Simulation summary

Q: What does PET-OMat-S (machine-learned potential) give for lanthanum platinum telluride (LaPtTe) (P-6m2, #187)?
A: The elastic constant C44 is 31.76 GPa, the Poisson's ratio (Hill average) is 0.349, the longitudinal speed of sound in a polycrystal is 3.486 km/s, the transverse speed of sound in a polycrystal is 1.679 km/s and the elastic Debye temperature is 190.3 K.

Q: What does optB86b-vdW give for yttrium niobium nitride (YNbN2) (P6_3/mmc, #194)?
A: The density of states within about 0.2 eV of the Fermi level is 0.016 states/eV per atom.

Q: What does DFT-r2SCAN give for the Zr-Fe-Rh-Ga compound ZrFeRhGa (F-43m, #216) ((001) in-plane biaxial strain of -0.75%)?
A: The volume is 14 Å³ per atom.

Task: estimate the MS1 result for 1T-platinum(IV) selenide (ε_[11-20] = +1.5%, uniaxial).
Answer: density of states within about 0.2 eV of the Fermi level 0.156 states/eV per atom and mean Fermi velocity 3.451 10⁵ m/s